Calculated properties

crystal  symmetry  system  theory  remark  result
MgSc3Pt2  Pmc21  neutral Pt vacancy (next to 4 Mg and 5 Sc), 24-atom cell  HSE03  -  density of states within about 0.4 eV of the Fermi energy 0.740 states/eV per atom
Sn3PdSr2  No. 69  -  HSE06 hybrid DFT  -  density of states within about 0.4 eV of the Fermi energy 0.375 states/eV per atom; Hill-averaged shear modulus GH 23.16 GPa; aggregate Young's modulus Y (VRH) 59.07 GPa; Hill-averaged Poisson ratio 0.276
ULi2N2  No. 164  neutral lithium vacancy (VLi), supercell of 30 atoms  AM05+SOC  -  density of states within about 0.4 eV of the Fermi energy 0.845 states/eV per atom; net spin magnetization integrated over the cell 7.486 μ_B; largest single-site spin moment (m_max) 1.189 μ_B; highest atom-resolved orbital moment mL in absolute value 1.469 μ_B
Y2IrNi3As4  P-4m2  Pb substituting for As (site 1 of 3), 1 in 16  r2SCAN meta-GGA  -  density of states within about 0.4 eV of the Fermi energy 0.496 states/eV per atom
SnVS3Te  No. 156  neutral sulfur antisite on the tin site (S(Sn)), supercell of 24 atoms  r2SCAN meta-GGA  -  density of states within about 0.4 eV of the Fermi energy 0.342 states/eV per atom; near-EF spin polarization 72.84 %; net spin magnetization integrated over the cell 4.753 μ_B; largest single-site spin moment (m_max) 1.440 μ_B
SrCaBi6  P4/mmm  -  r2SCAN+rVV10  doubtful  density of states within about 0.4 eV of the Fermi energy 0.518 states/eV per atom
ScTi2VO6  R3  neutral Ti vacancy (site 2 of 2), 40-atom cell  r2SCAN meta-GGA  -  density of states within about 0.4 eV of the Fermi energy 0.284 states/eV per atom; near-EF spin polarization 51.21 %; net spin magnetization integrated over the cell 12 μ_B; largest single-site spin moment (m_max) 1.966 μ_B
Ag2Au10La  No. 2  cadmium-on-gold substitution (CdAu) (site 5 of 6), 1 out of 20  r2SCAN meta-GGA  -  density of states within about 0.4 eV of the Fermi energy 0.304 states/eV per atom
Sn4Cu3AgNi8  No. 123  zinc-on-tin substitution (ZnSn) (next to 4 Ag, 2 Cu and 8 Ni), 1 out of 8  DFT (PBEsol)  -  density of states within about 0.4 eV of the Fermi energy 0.501 states/eV per atom
WTa15  No. 221  zirconium-on-tantalum substitution (ZrTa) (site 1 of 4), 1 out of 30  r2SCAN+SOC  -  density of states within about 0.4 eV of the Fermi energy 1.250 states/eV per atom
MoNiAl10  R-3  Li substituting for Ni, 1 in 4  HSE06 hybrid DFT  -  density of states within about 0.4 eV of the Fermi energy 0.381 states/eV per atom
Ga4Ca  No. 139  sodium-on-calcium substitution (NaCa), 1 out of 9  DFT (PBEsol)  doubtful  density of states within about 0.4 eV of the Fermi energy 0.259 states/eV per atom
HfSc3Mg2  No. 123  -  SCAN  -  density of states within about 0.4 eV of the Fermi energy 1.014 states/eV per atom
AgAuMg2  No. 123  -  optB88-vdW  -  density of states within about 0.4 eV of the Fermi energy 0.271 states/eV per atom
Mo3Ti2S5Se5  Cm  -  rVV10  -  density of states within about 0.4 eV of the Fermi energy 0.431 states/eV per atom
W4NbTa  No. 2  -  AM05  -  density of states within about 0.4 eV of the Fermi energy 0.469 states/eV per atom
SnWTa2S8  No. 1  selenium-on-sulfur substitution (SeS) (site 4 of 8), 1 out of 16  rVV10  -  density of states within about 0.4 eV of the Fermi energy 0.358 states/eV per atom
Zn3Cu2Rh2  No. 166  ruthenium-on-rhodium substitution (RuRh), dopant: Ru, 25%  r2SCAN meta-GGA  -  density of states within about 0.4 eV of the Fermi energy 0.576 states/eV per atom
Ca3GeN  Pm-3m  -  r2SCAN meta-GGA  -  density of states within about 0.4 eV of the Fermi energy 0.634 states/eV per atom
Zr5Si2As  Fmmm  -  HSE06 hybrid DFT  -  density of states within about 0.4 eV of the Fermi energy 0.643 states/eV per atom
FeCu4S4  I-42m  -  r2SCAN meta-GGA  -  density of states within about 0.4 eV of the Fermi energy 0.353 states/eV per atom; near-EF spin polarization 61.91 %; largest single-site spin moment (m_max) 3.273 μ_B
NbIr4Al5  P4/mmm  Ge substituting for Al (site 3 of 3), 1 in 20  DFT-LDA  -  density of states within about 0.4 eV of the Fermi energy 0.360 states/eV per atom
Ti3HfP2  No. 107  neutral phosphorus vacancy (VP) (next to 1 Hf and 8 Ti), supercell of 30 atoms  vdW-DF3-opt2  -  density of states within about 0.4 eV of the Fermi energy 0.715 states/eV per atom
Al4NiCo2Ru  No. 5  -  DFT-LDA  -  density of states within about 0.4 eV of the Fermi energy 0.417 states/eV per atom; largest single-site spin moment (m_max) 0.000 μ_B
Sc4SiTe3  No. 13  selenium-on-tellurium substitution (SeTe) (site 1 of 3), 1 out of 12  r2SCAN+SOC  -  density of states within about 0.4 eV of the Fermi energy 0.451 states/eV per atom
Nb2W2Mo3C7  P3m1  P substituting for C (site 1 of 7), 14.3% P  DFT (PBEsol)  -  density of states within about 0.4 eV of the Fermi energy 0.337 states/eV per atom
Si3C4  Imm2  N substituting for C (site 6 of 8), 6.25% N  DFT (PBEsol)  -  density of states within about 0.4 eV of the Fermi energy 0.103 states/eV per atom
ScSeS  C2/m  neutral Sc vacancy, 36-atom cell  DFT (PBEsol)  -  density of states within about 0.4 eV of the Fermi energy 0.251 states/eV per atom
Fe3CoPtNi3  P4mm  Li substituting for Ni (next to 4 Fe, 4 Ni and 4 Pt), 1 in 12  DFT (PBEsol)  -  density of states within about 0.4 eV of the Fermi energy 0.967 states/eV per atom; near-EF spin polarization -30.17 %; net spin magnetization integrated over the cell 45.92 μ_B; largest single-site spin moment (m_max) 2.683 μ_B
PuNiC2  Amm2  -  DFT-LDA  -  density of states within about 0.4 eV of the Fermi energy 1.581 states/eV per atom; near-EF spin polarization 75.99 %; largest single-site spin moment (m_max) 4.863 μ_B
1T-HfTe2  -  -  DFT-LDA  doubtful  density of states within about 0.4 eV of the Fermi energy 0.264 states/eV per atom
MoW2TaAs6  No. 8  neutral tungsten vacancy (VW) (8-fold site), supercell of 30 atoms  HSE06 hybrid DFT  -  density of states within about 0.4 eV of the Fermi energy 0.318 states/eV per atom